DFT results

Task: estimate the PBEsol result for the La₅ON₄ (310) surface in I4/m.
Answer: surface energy γ 0.69 J/m²

Q: What does r2SCAN give for the spinel Ni₂CuS₄ (311) surface?
A: The surface energy γ is 0.69 J/m².

Q: What does r2SCAN give for the IrLi₃H₆ (100) surface in Im3̄m (another termination) (remark: may be polar)?
A: The surface energy γ is 0.75 J/m².

Q: What does r2SCAN give for the (103) surface of Pd2RhTe3 in Pnma?
A: The surface energy γ is 0.48 J/m².

Q: What does r2SCAN+rVV10 give for the (001) surface of RaAc7Sb5Te2Se in P4/mmm?
A: The surface energy γ is 0.44 J/m².

Q: What does r2SCAN give for the Ta₂Si₃N₆ (0001) surface in R3̄m?
A: The surface energy γ is 0.05 J/m².

Q: What does PBEsol give for the C14 Al₂Hf (112̄0) surface?
A: The surface energy γ is 1.75 J/m².

Q: What does PBEsol give for the GaCo₃Zr₂ (202̄3) surface in P6₃/mmc (nonmagnetic calculation)?
A: The surface energy γ is 2.31 J/m².